DFT results

amorphous In-Zn oxide (In:Zn = 5:1), In atom (with a share of the trapped electrons; neighbours O at 2.14, 2.22, 2.27, 2.30 and 2.43 Å; nearest metal Zn at 2.68 Å; 1.85 Å from the defect) at an O vacancy (charge 0; the missing O was bonded to 1 In and 2 Zn; nearest metals Zn at 1.6 Å, Zn at 1.6 Å, In at 1.8 Å, In at 3.1 Å and In at 3.6 Å) by r2SCAN (remark: not checked against measurements; a learned potential made the glass; with the core hole its sign may differ) => In 1s BE shift (initial state only) vs. mean In BE of the defect-free film 0.35 eV, defect-induced initial-state shift in the In 1s binding energy of the same atom 0.61 eV
amorphous indium gallium oxide with an atomic In:Ga ratio of 1:1, In atom (bonded to 5 O; 2.58 Å from the defect) at interstitial H (charge -1; as a hydroxyl; nearest metals Ga at 2.3 Å, Ga at 2.6 Å, In at 2.6 Å, Ga at 2.7 Å and In at 2.7 Å) by r2SCAN (remark: not checked against measurements; a learned potential made the glass; metals trap two of the electrons, and in HSE06 such forms are almost never as stable as charge +1; includes a lasting rearrangement of the glass; without the cell's charged background, about 0.2 eV higher per unit of positive charge; with the core hole its sign may differ) => In 1s BE shift (initial state only) vs. mean In BE of the defect-free film -0.06 eV, defect-induced initial-state shift in the In 1s binding energy of the same atom -0.22 eV
amorphous mixed oxide of indium, gallium and zinc in the atomic proportions 2:1:1, In atom (bonded to 5 O; to 6 O without the defect; 2.66 Å from the defect) at an O vacancy holding two H (charge +2; as one H on metal and a hydroxyl; the missing O was bonded to 1 In, 2 Ga and 1 Zn; nearest metals Ga at 1.7 Å, Zn at 2.0 Å, In at 2.2 Å, Ga at 2.9 Å and In at 3.8 Å) by r2SCAN (remark: not checked against measurements; a learned potential made the glass; without the cell's charged background, about 0.2 eV higher per unit of positive charge; with the core hole its sign may differ) => In 1s BE shift (initial state only) vs. mean In BE of the defect-free film 0.33 eV, defect-induced initial-state shift in the In 1s binding energy of the same atom 0.10 eV
amorphous mixed oxide of indium, gallium and zinc in the atomic proportions 2:3:1, In atom (with a share of the trapped electrons; neighbours O at 2.09, 2.24, 2.32, 2.36 and 2.43 Å; nearest metal Ga at 2.66 Å; 1.85 Å from the defect) at an O vacancy (charge 0; the missing O was bonded to 2 In and 2 Ga; nearest metals Ga at 1.6 Å, In at 1.8 Å, In at 2.5 Å, Ga at 2.8 Å and Zn at 2.9 Å) by r2SCAN (remark: not checked against measurements; a learned potential made the glass; with the core hole its sign may differ) => In 1s BE shift (initial state only) vs. mean In BE of the defect-free film 0.44 eV, defect-induced initial-state shift in the In 1s binding energy of the same atom 0.54 eV
amorphous mixed oxide of indium, gallium and zinc in the atomic proportions 3:2:1, In atom (bonded to 5 O; to 6 O without the defect; 2.38 Å from the defect) at an O vacancy holding one H (charge -1; as H on metal; the missing O was bonded to 1 In, 1 Ga and 2 Zn; nearest metals Ga at 1.8 Å, Zn at 1.8 Å, In at 2.4 Å, Zn at 2.4 Å and Ga at 2.6 Å) by r2SCAN (remark: not checked against measurements; a learned potential made the glass; it may ionize in a larger cell; metals trap two of the electrons, and in HSE06 such forms are almost never as stable as charge +1; without the cell's charged background, about 0.2 eV higher per unit of positive charge; with the core hole its sign may differ) => In 1s BE shift (initial state only) vs. mean In BE of the defect-free film 0.10 eV, defect-induced initial-state shift in the In 1s binding energy of the same atom 0.40 eV
amorphous mixed oxide of indium, gallium and zinc in the atomic proportions 2:1:3, In atom (bonded to 6 O; 2.46 Å from the defect) at interstitial H (charge -1; as a hydroxyl; nearest metals In at 2.3 Å, In at 2.5 Å, Zn at 2.5 Å, Zn at 2.6 Å and Zn at 2.7 Å) by r2SCAN (remark: not checked against measurements; a learned potential made the glass; metals trap two of the electrons, and in HSE06 such forms are almost never as stable as charge +1; without the cell's charged background, about 0.2 eV higher per unit of positive charge; with the core hole its sign may differ) => In 1s BE shift (initial state only) vs. mean In BE of the defect-free film 0.22 eV, defect-induced initial-state shift in the In 1s binding energy of the same atom 0.10 eV
am-InGaZnO4, In atom (bonded to 4 O and 1 H; to 5 O without the defect; 1.98 Å from the defect) at an O vacancy holding one H (charge -1; as H on metal; the missing O was bonded to 1 In, 1 Ga and 1 Zn; nearest metals Ga at 1.7 Å, Zn at 1.7 Å, In at 2.4 Å, Ga at 2.6 Å and In at 2.9 Å) by r2SCAN (remark: not checked against measurements; a learned potential made the glass; it may ionize in a larger cell; metals trap two of the electrons, and in HSE06 such forms are almost never as stable as charge +1; without the cell's charged background, about 0.2 eV higher per unit of positive charge; with the core hole its sign may differ) => In 1s BE shift (initial state only) vs. mean In BE of the defect-free film 0.55 eV, defect-induced initial-state shift in the In 1s binding energy of the same atom -0.18 eV
amorphous indium gallium oxide with an atomic In:Ga ratio of 3:1, In atom (bonded to 5 O; 2.85 Å from the defect) at interstitial H (charge -1; as a hydroxyl; nearest metals In at 2.6 Å, In at 2.6 Å, In at 2.9 Å, In at 3.2 Å and In at 3.5 Å) by r2SCAN (remark: not checked against measurements; a learned potential made the glass; metals trap two of the electrons, and in HSE06 such forms are almost never as stable as charge +1; without the cell's charged background, about 0.2 eV higher per unit of positive charge; with the core hole its sign may differ) => In 1s BE shift (initial state only) vs. mean In BE of the defect-free film -0.20 eV, defect-induced initial-state shift in the In 1s binding energy of the same atom -0.13 eV
amorphous indium gallium oxide with an atomic In:Ga ratio of 1:2, In atom (bonded to 6 O; 3.62 Å from the defect) at an O vacancy (charge +2; the missing O was bonded to 1 In and 2 Ga; nearest metals In at 2.4 Å, Ga at 2.5 Å, Ga at 2.6 Å, Ga at 2.8 Å and Ga at 3.2 Å) by r2SCAN (remark: not checked against measurements; a learned potential made the glass; includes a lasting rearrangement of the glass; without the cell's charged background, about 0.2 eV higher per unit of positive charge; with the core hole its sign may differ) => In 1s BE shift (initial state only) vs. mean In BE of the defect-free film -0.13 eV, defect-induced initial-state shift in the In 1s binding energy of the same atom -0.11 eV
amorphous indium gallium oxide with an atomic In:Ga ratio of 2:1, In atom (bonded to 6 O; to 5 O without the defect; 3.28 Å from the defect) at interstitial H (charge -1; as a hydroxyl; nearest metals Ga at 2.5 Å, In at 2.5 Å, In at 2.9 Å, In at 2.9 Å and Ga at 2.9 Å) by r2SCAN (remark: not checked against measurements; a learned potential made the glass; metals trap two of the electrons, and in HSE06 such forms are almost never as stable as charge +1; includes a lasting rearrangement of the glass; without the cell's charged background, about 0.2 eV higher per unit of positive charge; with the core hole its sign may differ) => In 1s BE shift (initial state only) vs. mean In BE of the defect-free film 0.13 eV, defect-induced initial-state shift in the In 1s binding energy of the same atom 0.02 eV
amorphous indium zinc oxide with an atomic In:Zn ratio of 1:3, In atom (bonded to 5 O and 1 H; to 6 O without the defect; 2.07 Å from the defect) at an O vacancy holding one H (charge -1; as H on metal; the missing O was bonded to 2 In and 2 Zn; nearest metals Zn at 1.9 Å, In at 1.9 Å, Zn at 2.1 Å, In at 2.4 Å and Zn at 2.7 Å) by r2SCAN (remark: not checked against measurements; a learned potential made the glass; it may ionize in a larger cell; metals trap two of the electrons, and in HSE06 such forms are almost never as stable as charge +1; without the cell's charged background, about 0.2 eV higher per unit of positive charge; with the core hole its sign may differ) => In 1s BE shift (initial state only) vs. mean In BE of the defect-free film 0.10 eV, defect-induced initial-state shift in the In 1s binding energy of the same atom 0.23 eV
amorphous In-Ga-Zn oxide (In:Ga:Zn = 4:1:1), In atom (bonded to 5 O; 3.35 Å from the defect) at interstitial H (charge +1; as a hydroxyl; nearest metals Ga at 2.6 Å, In at 2.6 Å, In at 2.8 Å, In at 3.0 Å and In at 3.3 Å) by r2SCAN (remark: not checked against measurements; a learned potential made the glass; the structure isn't a minimum in HSE06; includes a lasting rearrangement of the glass; without the cell's charged background, about 0.2 eV higher per unit of positive charge; with the core hole its sign may differ) => In 1s BE shift (initial state only) vs. mean In BE of the defect-free film 0.33 eV, defect-induced initial-state shift in the In 1s binding energy of the same atom 0.29 eV
amorphous mixed oxide of indium, gallium and zinc in the atomic proportions 3:1:1, In atom (bonded to 5 O; to 6 O without the defect; 1.99 Å from the defect) at an O vacancy with one H 2.9 Å away (charge -1; as H on metal; the missing O was bonded to 2 In, 1 Ga and 1 Zn; the metals nearest to the vacant site are Ga at 1.4 Å, In at 2.0 Å, In at 2.2 Å, Zn at 2.4 Å and Ga at 3.2 Å) by r2SCAN (remark: not checked against measurements; a learned potential made the glass; the structure isn't a minimum in HSE06; it may ionize in a larger cell; metals trap two of the electrons, and in HSE06 such forms are almost never as stable as charge +1; without the cell's charged background, about 0.2 eV higher per unit of positive charge; with the core hole its sign may differ) => In 1s BE shift (initial state only) vs. mean In BE of the defect-free film -0.02 eV, defect-induced initial-state shift in the In 1s binding energy of the same atom 0.41 eV
amorphous mixed oxide of indium, gallium and zinc in the atomic proportions 1:3:6, In atom (bonded to 5 O; 3.96 Å from the defect) at an O vacancy with one H 2.9 Å away (charge -1; as H on metal; the missing O was bonded to 1 Ga and 2 Zn; the metals nearest to the vacant site are Ga at 1.5 Å, Zn at 1.7 Å, Zn at 1.8 Å, Zn at 2.7 Å and Ga at 3.3 Å) by r2SCAN (remark: not checked against measurements; a learned potential made the glass; metals trap two of the electrons, and in HSE06 such forms are almost never as stable as charge +1; without the cell's charged background, about 0.2 eV higher per unit of positive charge; with the core hole its sign may differ) => In 1s BE shift (initial state only) vs. mean In BE of the defect-free film -0.06 eV, defect-induced initial-state shift in the In 1s binding energy of the same atom -0.01 eV
amorphous mixed oxide of indium, gallium and zinc in the atomic proportions 1:2:1, In atom (bonded to 6 O; 3.84 Å from the defect) at an O vacancy holding one H (charge +1; as H on metal; the missing O was bonded to 1 In and 2 Zn; nearest metals Zn at 1.9 Å, In at 1.9 Å, Zn at 1.9 Å, Ga at 3.5 Å and Ga at 3.7 Å) by r2SCAN (remark: not checked against measurements; a learned potential made the glass; includes a lasting rearrangement of the glass; without the cell's charged background, about 0.2 eV higher per unit of positive charge; with the core hole its sign may differ) => In 1s BE shift (initial state only) vs. mean In BE of the defect-free film -0.09 eV, defect-induced initial-state shift in the In 1s binding energy of the same atom 0.34 eV
am-In2O3, In atom (bonded to 6 O; 3.18 Å from the defect) at interstitial H (charge -1; as a hydroxyl; nearest metals In at 2.7 Å, In at 2.8 Å, In at 2.9 Å, In at 3.2 Å and In at 3.7 Å) by r2SCAN (remark: not checked against measurements; a learned potential made the glass; metals trap two of the electrons, and in HSE06 such forms are almost never as stable as charge +1; without the cell's charged background, about 0.2 eV higher per unit of positive charge; with the core hole its sign may differ) => In 1s BE shift (initial state only) vs. mean In BE of the defect-free film 0.23 eV, defect-induced initial-state shift in the In 1s binding energy of the same atom 0.26 eV